Simulation summary

When Ba2InMoO6 [R-3m] is calculated with r2SCAN+U, the nearest-neighbour bond length d(Mo–O) is 1.96 Å, the nearest-neighbour bond length d(In–O) is 2.07 Å and the nearest-neighbour bond length d(Ba–O) is 2.85 Å. We ran r2SCAN+rVV10 on orthorhombic Ba4SnSbO [Cmcm] and found that its nearest-neighbour bond length d(Ba–O) is 2.65 Å, its nearest-neighbour bond length d(Ba–Sb) is 3.45 Å and its nearest-neighbour bond length d(Ba–Sn) is 3.63 Å.